* reaction Ru(Me-amd)2(CO)2* → Ru(Me-amd)2(CO)* + CO* on Ru(0001) precovered with 3.8 NH per nm², 1.59 nm² cell, Me-amd: N,N'-dimethylacetamidinate: harmonic transition-state theory on RPBE//rev-vdW-DF2 (remark: may be too fast, as any rise to the separated fragments isn't counted; the reactant is unbound in this method, so this means little) log10(kf/s⁻¹) at 200 °C 9.6, log10(kf/s⁻¹) at 300 °C 10.2, log10(kf/s⁻¹) at 400 °C 10.7
* beta-Ga2O3 in C2/m, N on O's site next to a vacancy of O, on the O site with 3 Ga neighbours at a mean 1.91 Å and the O site with 4 Ga neighbours at a mean 2.01 Å, net spin 0 μB at charge +1 and 1 μB at charge 0, in a metastable form at charge +1: r2SCAN (remark: one charge is never the lowest (negative U); one vibration describes it poorly; the host also self-traps holes; from an extrapolated curve; such barriers missed their lab check, and real ones can be far lower) activation barrier for capture of a hole at charge 0, Marcus model 0.02 eV